Compound & Space group & Case & Theory & Density of states within about 0.2 eV of the Fermi level [states/eV per atom] \\
\hline
orthorhombic CoV11 & Immm, orthorhombic & (001) surface, 18.4 Å film & DFT (LDA) & 1.323 \\